Relaxed structures from a DFT study of interstitial Zn at the Ga core of the Lomer edge dislocation in GaP (F-43m)

They can include metastable forms and reference structures, such as a clean host or a free molecule. Learned potentials proposed many of the starting structures, and made any amorphous part.

The defect in the dipole's cell (Ga280P280Zn, charge +2), relaxed in r2SCAN:
561
Lattice="19.1433 -19.3605 -1.9294 19.1434 19.3605 1.9258 0 0 15.4207" pbc="T T T"
Ga 19.122 -17.298 -0.003
P 17.334 -15.856 -0.003
P 21.113 -15.899 -0.004
Ga 19.647 -11.762 -0.003
Ga 23.481 -11.796 -0.004
Ga 15.904 -11.662 -0.003
Ga 12.145 -11.499 -0.003
P 25.487 -10.461 -0.004
P 21.585 -10.381 -0.004
P 17.813 -10.324 -0.003
P 10.207 -10.243 -0.003
P 14.074 -10.25 -0.003
Ga 8.284 -6.423 -0.005
Ga 12.132 -6.422 -0.005
Ga 15.893 -6.31 -0.009
Ga 19.612 -6.225 -0.004
Ga 23.463 -6.211 -0.004
Ga 27.385 -6.132 -0.004
Ga 31.318 -6.134 -0.004
P 10.206 -5.177 -0.013
P 6.462 -5.01 -0.009
P 13.964 -5.024 -0.013
P 17.677 -4.843 -0.006
P 21.484 -4.829 -0.004
P 25.365 -4.774 -0.004
P 33.339 -4.776 -0.004
P 29.352 -4.662 -0.004
Ga 11.592 -1.239 0.032
Ga 5.244 -0.793 -0.011
Ga 15.2 -0.824 -0.031
Ga 1.426 -0.716 -0.004
Ga 18.994 -0.717 -0.004
Ga 22.859 -0.671 -0.004
Ga 35.847 -0.671 -0.005
Ga 26.795 -0.576 -0.004
Ga 31.909 -0.576 -0.005
Ga 8.869 -1.177 0.058
P 18.756 -18.643 1.926
Ga 17.568 -14.5 1.925
Ga 21.367 -14.541 1.928
P 23.374 -13.182 1.931
P 19.523 -13.124 1.927
P 15.827 -12.982 1.926
Ga 10.207 -8.96 1.926
Ga 14.074 -8.963 1.926
Ga 17.826 -8.988 1.925
Ga 21.602 -8.995 1.925
Ga 25.487 -9.026 1.924
P 8.27 -7.701 1.925
P 12.143 -7.698 1.926
P 15.947 -7.613 1.925
P 19.695 -7.588 1.925
P 23.535 -7.615 1.924
P 27.42 -7.571 1.923
Ga 10.21 -3.943 1.926
Ga 13.925 -3.753 1.925
Ga 6.519 -3.73 1.926
Ga 17.51 -3.495 1.925
Ga 21.313 -3.456 1.925
Ga 25.24 -3.376 1.924
Ga 33.466 -3.377 1.923
Ga 29.352 -3.229 1.924
P 8.457 -2.478 1.926
P 11.99 -2.515 1.924
P 4.89 -2.122 1.926
P 15.543 -2.134 1.926
P 19.316 -2.065 1.925
P 23.166 -2.033 1.924
P 35.541 -2.033 1.923
P 27.163 -1.928 1.924
P 31.543 -1.929 1.924
Ga 10.441 0.515 1.927
Zn 13.241 1.626 1.926
Ga 7.598 1.915 1.926
Ga 3.78 2.023 1.926
Ga 16.649 2.044 1.924
Ga 20.448 2.062 1.924
Ga 24.202 2.122 1.924
Ga 34.506 2.122 1.923
Ga 27.708 2.58 1.924
Ga 30.998 2.58 1.924
P 9.852 2.957 1.926
P 5.815 3.393 1.926
P 14.621 3.406 1.924
P 18.467 3.464 1.924
P 22.233 3.505 1.925
P 25.772 3.783 1.924
P 32.934 3.782 1.923
P 29.353 4.13 1.924
Ga 8.262 7.416 1.925
Ga 12.137 7.392 1.925
Ga 16.07 7.558 1.925
Ga 19.909 7.6 1.924
Ga 23.651 7.698 1.924
Ga 27.412 7.861 1.924
P 10.205 8.867 1.925
P 14.058 8.885 1.925
P 17.968 8.977 1.925
P 21.744 9.039 1.924
P 25.482 9.11 1.923
Ga 16.097 13.145 1.925
Ga 19.952 13.139 1.924
Ga 23.675 13.061 1.921
P 18.077 14.531 1.924
P 21.889 14.525 1.922
Ga 8.866 -1.181 3.796
Ga 11.591 -1.235 3.814
P 12.155 5.92 3.839
Ga 19.149 -17.297 3.853
P 17.352 -15.859 3.853
P 21.162 -15.909 3.854
Ga 19.647 -11.76 3.855
Ga 23.48 -11.791 3.859
Ga 15.905 -11.662 3.854
Ga 12.145 -11.499 3.854
P 25.486 -10.458 3.853
P 21.584 -10.379 3.855
P 17.813 -10.323 3.855
P 10.207 -10.243 3.855
P 14.074 -10.25 3.855
Ga 8.284 -6.424 3.855
Ga 12.132 -6.422 3.857
Ga 15.892 -6.309 3.86
Ga 19.612 -6.224 3.854
Ga 23.463 -6.211 3.852
Ga 27.385 -6.133 3.851
Ga 31.319 -6.135 3.85
P 10.206 -5.178 3.864
P 6.462 -5.011 3.86
P 13.964 -5.023 3.864
P 17.677 -4.843 3.856
P 21.484 -4.829 3.853
P 25.366 -4.774 3.852
P 33.339 -4.776 3.851
P 29.352 -4.662 3.851
Ga 5.244 -0.793 3.864
Ga 15.202 -0.824 3.884
Ga 1.426 -0.716 3.856
Ga 18.994 -0.716 3.854
Ga 22.859 -0.671 3.853
Ga 35.847 -0.671 3.852
Ga 26.796 -0.575 3.852
Ga 31.909 -0.575 3.852
P 7.329 0.542 3.852
P 13.122 0.481 3.907
P 3.465 0.677 3.857
P 16.958 0.676 3.85
P 20.808 0.716 3.854
P 24.677 0.79 3.853
P 34.029 0.79 3.851
P 28.233 1.3 3.852
P 30.471 1.301 3.852
Ga 10.15 4.429 3.901
Ga 6.105 4.739 3.87
Ga 14.3 4.722 3.86
Ga 18.185 4.821 3.855
Ga 21.989 4.86 3.853
Ga 25.664 5.101 3.852
Ga 33.036 5.1 3.852
Ga 29.351 5.373 3.852
P 8.219 5.965 3.855
P 16.172 6.177 3.863
P 20.033 6.237 3.855
P 23.73 6.378 3.853
P 27.421 6.583 3.852
P 31.28 6.583 3.852
Ga 10.206 10.318 3.852
Ga 14.067 10.324 3.851
Ga 17.957 10.364 3.853
Ga 21.735 10.376 3.852
Ga 25.484 10.396 3.852
P 16.02 11.74 3.852
P 12.138 11.787 3.852
P 19.865 11.775 3.852
P 23.615 11.753 3.852
Ga 18.25 15.903 3.853
Ga 22.061 15.872 3.852
P 20.25 17.297 3.852
P 18.77 -18.642 5.78
Ga 17.574 -14.5 5.781
Ga 21.383 -14.542 5.781
P 23.397 -13.197 5.779
P 19.532 -13.128 5.781
P 15.83 -12.984 5.782
Ga 10.207 -8.958 5.783
Ga 14.071 -8.963 5.784
Ga 17.827 -8.989 5.784
Ga 21.601 -8.994 5.783
Ga 25.487 -9.026 5.781
P 8.27 -7.698 5.786
P 12.142 -7.697 5.787
P 15.947 -7.617 5.786
P 19.695 -7.587 5.783
P 23.536 -7.614 5.781
P 27.421 -7.571 5.779
Ga 10.193 -3.896 5.779
Ga 6.575 -3.67 5.761
Ga 13.848 -3.683 5.765
Ga 17.503 -3.498 5.79
Ga 21.308 -3.455 5.781
Ga 25.238 -3.376 5.78
Ga 33.467 -3.378 5.779
Ga 29.352 -3.229 5.779
P 8.49 -2.38 5.78
P 11.921 -2.416 5.802
P 4.893 -2.118 5.79
P 15.538 -2.14 5.806
P 19.308 -2.065 5.782
P 23.163 -2.033 5.781
P 35.542 -2.033 5.779
P 27.162 -1.928 5.78
P 31.543 -1.929 5.779
Ga 7.833 1.849 5.795
Ga 12.598 1.837 5.798
Ga 3.855 2.021 5.786
Ga 16.564 2.015 5.781
Ga 20.41 2.063 5.78
Ga 24.187 2.123 5.78
Ga 34.516 2.123 5.779
Ga 27.703 2.581 5.779
Ga 31 2.58 5.78
P 10.202 2.956 5.796
P 5.966 3.336 5.781
P 14.453 3.331 5.779
P 18.396 3.451 5.781
P 22.207 3.501 5.781
P 25.763 3.781 5.78
P 32.939 3.781 5.779
P 29.351 4.128 5.779
Ga 8.26 7.42 5.786
Ga 12.139 7.393 5.769
Ga 16.076 7.567 5.784
Ga 19.911 7.602 5.782
Ga 23.652 7.699 5.781
Ga 27.413 7.861 5.78
P 10.206 8.868 5.777
P 14.06 8.888 5.776
P 17.972 8.982 5.784
P 21.746 9.04 5.782
P 25.482 9.11 5.781
Ga 16.096 13.145 5.78
Ga 19.951 13.139 5.781
Ga 23.675 13.06 5.783
P 18.076 14.531 5.781
P 21.889 14.525 5.782
Ga 19.155 -17.296 7.707
P 17.356 -15.86 7.707
P 21.169 -15.91 7.707
Ga 19.65 -11.762 7.709
Ga 23.49 -11.801 7.707
Ga 15.905 -11.662 7.709
Ga 12.144 -11.498 7.71
P 25.492 -10.461 7.707
P 21.591 -10.386 7.707
P 17.814 -10.324 7.711
P 10.206 -10.242 7.711
P 14.074 -10.25 7.711
Ga 8.286 -6.403 7.708
Ga 12.121 -6.4 7.706
Ga 15.869 -6.289 7.702
Ga 19.607 -6.222 7.71
Ga 23.461 -6.209 7.707
Ga 27.385 -6.133 7.707
Ga 31.319 -6.135 7.707
P 10.201 -5.149 7.714
P 6.474 -4.983 7.695
P 13.943 -4.993 7.699
P 17.671 -4.843 7.715
P 21.48 -4.828 7.708
P 25.365 -4.774 7.707
P 33.339 -4.776 7.707
P 29.352 -4.662 7.707
Ga 8.999 -1.132 7.731
Ga 11.415 -1.136 7.733
Ga 5.296 -0.775 7.715
Ga 15.122 -0.78 7.717
Ga 1.444 -0.711 7.71
Ga 18.972 -0.714 7.708
Ga 22.848 -0.669 7.707
Ga 35.854 -0.669 7.706
Ga 26.791 -0.575 7.707
Ga 31.911 -0.575 7.706
P 7.4 0.531 7.714
P 13.015 0.525 7.72
P 3.496 0.676 7.711
P 16.92 0.673 7.709
P 20.788 0.718 7.708
P 24.668 0.79 7.708
P 34.035 0.79 7.706
P 28.231 1.3 7.706
P 30.47 1.3 7.707
Ga 10.207 4.456 7.715
Ga 6.141 4.725 7.71
Ga 14.275 4.72 7.707
Ga 18.175 4.818 7.708
Ga 21.983 4.86 7.708
Ga 25.662 5.101 7.708
Ga 33.039 5.101 7.707
Ga 29.35 5.373 7.707
P 8.244 5.965 7.707
P 12.169 5.958 7.706
P 16.16 6.162 7.706
P 20.026 6.234 7.709
P 23.726 6.377 7.708
P 27.42 6.583 7.708
P 31.281 6.582 7.708
Ga 10.209 10.318 7.707
Ga 14.067 10.325 7.705
Ga 17.959 10.367 7.711
Ga 21.735 10.377 7.71
Ga 25.486 10.398 7.709
P 16.02 11.741 7.707
P 12.138 11.788 7.707
P 19.866 11.777 7.71
P 23.615 11.751 7.71
Ga 18.252 15.904 7.709
Ga 22.068 15.877 7.711
P 20.253 17.297 7.71
P 18.771 -18.642 9.634
Ga 17.575 -14.501 9.635
Ga 21.384 -14.543 9.633
P 23.397 -13.197 9.635
P 19.533 -13.13 9.634
P 15.831 -12.985 9.635
Ga 14.065 -8.955 9.635
Ga 17.816 -8.978 9.634
Ga 21.6 -8.995 9.632
Ga 25.486 -9.025 9.632
Ga 10.206 -8.948 9.635
P 8.269 -7.687 9.636
P 12.139 -7.684 9.636
P 15.934 -7.599 9.635
P 19.693 -7.589 9.634
P 23.534 -7.614 9.633
P 27.421 -7.572 9.635
Ga 10.203 -3.861 9.635
Ga 6.569 -3.691 9.636
Ga 13.847 -3.696 9.636
Ga 17.487 -3.48 9.635
Ga 21.304 -3.454 9.635
Ga 25.235 -3.375 9.634
Ga 33.468 -3.377 9.634
Ga 29.352 -3.229 9.634
P 8.45 -2.407 9.636
P 11.964 -2.416 9.633
P 4.902 -2.118 9.637
P 15.514 -2.124 9.636
P 19.302 -2.063 9.635
P 23.158 -2.032 9.635
P 35.544 -2.032 9.634
P 27.16 -1.928 9.634
P 31.544 -1.928 9.634
Ga 7.848 1.859 9.635
Ga 12.568 1.855 9.635
Ga 3.867 2.025 9.636
Ga 16.549 2.023 9.635
Ga 20.403 2.064 9.635
Ga 24.183 2.123 9.635
Ga 34.519 2.123 9.633
Ga 27.702 2.58 9.634
Ga 31 2.579 9.634
P 10.205 2.983 9.636
P 5.975 3.341 9.636
P 14.44 3.337 9.635
P 18.389 3.45 9.635
P 22.202 3.5 9.635
P 25.761 3.78 9.634
P 32.94 3.779 9.634
P 29.351 4.127 9.634
Ga 8.268 7.415 9.636
Ga 12.146 7.411 9.636
Ga 16.069 7.555 9.636
Ga 19.909 7.601 9.637
Ga 23.651 7.699 9.636
Ga 27.413 7.862 9.636
P 10.208 8.872 9.636
P 14.065 8.895 9.636
P 17.967 8.975 9.636
P 21.745 9.041 9.638
P 25.482 9.11 9.637
Ga 16.096 13.145 9.636
Ga 19.957 13.144 9.636
Ga 23.693 13.079 9.627
P 18.078 14.531 9.636
P 21.893 14.528 9.638
Ga 9.001 -1.132 11.54
Ga 11.417 -1.136 11.534
Ga 19.149 -17.297 11.562
P 17.352 -15.86 11.562
P 21.162 -15.91 11.561
Ga 19.646 -11.759 11.558
Ga 23.48 -11.792 11.555
Ga 15.903 -11.661 11.561
Ga 12.143 -11.498 11.561
P 25.486 -10.458 11.56
P 21.584 -10.38 11.559
P 17.811 -10.322 11.558
P 10.206 -10.241 11.56
P 14.073 -10.249 11.56
Ga 8.286 -6.404 11.564
Ga 12.121 -6.401 11.565
Ga 15.87 -6.29 11.568
Ga 19.608 -6.224 11.559
Ga 23.461 -6.211 11.561
Ga 27.384 -6.133 11.561
Ga 31.319 -6.134 11.562
P 10.201 -5.149 11.557
P 6.474 -4.983 11.578
P 13.944 -4.995 11.572
P 17.672 -4.844 11.556
P 21.481 -4.829 11.561
P 25.364 -4.774 11.561
P 33.34 -4.776 11.561
P 29.352 -4.662 11.562
Ga 5.297 -0.775 11.557
Ga 15.124 -0.78 11.554
Ga 1.445 -0.711 11.563
Ga 18.972 -0.714 11.562
Ga 22.848 -0.669 11.562
Ga 35.855 -0.669 11.561
Ga 26.791 -0.575 11.562
Ga 31.912 -0.575 11.561
P 7.401 0.532 11.558
P 13.016 0.526 11.552
P 3.496 0.676 11.562
P 16.921 0.674 11.561
P 20.788 0.718 11.562
P 24.668 0.79 11.562
P 34.035 0.79 11.561
P 28.231 1.3 11.562
P 30.47 1.3 11.562
Ga 10.206 4.456 11.556
Ga 6.141 4.726 11.562
Ga 14.274 4.719 11.563
Ga 18.174 4.817 11.563
Ga 21.983 4.86 11.562
Ga 25.662 5.1 11.562
Ga 33.039 5.099 11.561
Ga 29.35 5.372 11.562
P 8.243 5.965 11.564
P 12.169 5.958 11.565
P 16.16 6.162 11.565
P 20.025 6.232 11.562
P 23.726 6.376 11.562
P 27.42 6.581 11.562
P 31.281 6.581 11.561
Ga 10.209 10.318 11.565
Ga 14.067 10.325 11.566
Ga 17.961 10.367 11.56
Ga 21.745 10.388 11.562
Ga 25.487 10.404 11.562
P 16.021 11.74 11.564
P 12.139 11.787 11.564
P 19.868 11.778 11.561
P 23.626 11.77 11.562
Ga 18.255 15.906 11.563
Ga 22.074 15.885 11.563
P 20.256 17.299 11.563
P 18.756 -18.643 13.489
Ga 17.567 -14.499 13.489
Ga 21.367 -14.54 13.486
P 23.374 -13.182 13.482
P 19.522 -13.123 13.487
P 15.826 -12.982 13.489
Ga 10.207 -8.958 13.489
Ga 14.071 -8.963 13.488
Ga 17.827 -8.99 13.487
Ga 21.601 -8.995 13.488
Ga 25.486 -9.026 13.489
P 8.27 -7.698 13.486
P 12.142 -7.697 13.486
P 15.947 -7.617 13.485
P 19.694 -7.588 13.488
P 23.535 -7.615 13.489
P 27.42 -7.571 13.49
Ga 10.196 -3.896 13.492
Ga 6.577 -3.669 13.512
Ga 13.851 -3.685 13.506
Ga 17.504 -3.498 13.481
Ga 21.309 -3.455 13.489
Ga 25.238 -3.376 13.488
Ga 33.467 -3.377 13.488
Ga 29.352 -3.229 13.489
P 8.493 -2.377 13.495
P 11.924 -2.416 13.464
P 4.894 -2.118 13.483
P 15.538 -2.14 13.467
P 19.308 -2.066 13.488
P 23.162 -2.033 13.488
P 35.543 -2.033 13.488
P 27.162 -1.928 13.489
P 31.543 -1.929 13.488
Ga 7.833 1.849 13.476
Ga 12.596 1.837 13.473
Ga 3.855 2.021 13.488
Ga 16.564 2.015 13.49
Ga 20.41 2.063 13.49
Ga 24.186 2.122 13.49
Ga 34.516 2.123 13.488
Ga 27.702 2.58 13.489
Ga 31 2.58 13.489
P 10.201 2.956 13.476
P 5.966 3.336 13.491
P 14.451 3.33 13.492
P 18.396 3.45 13.49
P 22.207 3.501 13.49
P 25.763 3.78 13.489
P 32.939 3.78 13.489
P 29.351 4.128 13.489
Ga 8.26 7.42 13.486
Ga 12.139 7.393 13.502
Ga 16.077 7.568 13.486
Ga 19.913 7.604 13.486
Ga 23.653 7.7 13.488
Ga 27.413 7.863 13.487
P 10.206 8.868 13.494
P 14.06 8.888 13.495
P 17.973 8.982 13.486
P 21.748 9.043 13.485
P 25.483 9.111 13.487
Ga 16.098 13.145 13.491
Ga 19.956 13.141 13.489
Ga 23.693 13.079 13.498
P 18.078 14.531 13.49
P 21.892 14.526 13.488
P 7.329 0.543 15.42
P 13.117 0.481 15.365
P 3.465 0.676 15.416
P 16.957 0.675 15.419
P 20.807 0.716 15.416
P 24.677 0.789 15.417
P 34.029 0.789 15.415
P 28.233 1.3 15.417
P 30.471 1.3 15.417
Ga 10.149 4.428 15.372
Ga 6.105 4.739 15.402
Ga 14.3 4.722 15.411
Ga 18.185 4.822 15.415
Ga 21.989 4.861 15.417
Ga 25.665 5.101 15.416
Ga 33.036 5.101 15.416
Ga 29.35 5.374 15.416
P 12.155 5.92 15.432
P 8.219 5.965 15.416
P 16.172 6.177 15.407
P 20.034 6.238 15.414
P 23.73 6.379 15.415
P 27.421 6.584 15.415
P 31.28 6.584 15.415
Ga 10.206 10.318 15.419
Ga 14.067 10.324 15.42
Ga 17.958 10.364 15.418
Ga 21.734 10.376 15.416
Ga 25.486 10.397 15.415
P 16.02 11.74 15.419
P 12.138 11.787 15.419
P 19.865 11.775 15.417
P 23.615 11.751 15.415
Ga 18.253 15.905 15.417
Ga 22.068 15.876 15.413
P 20.254 17.297 15.415
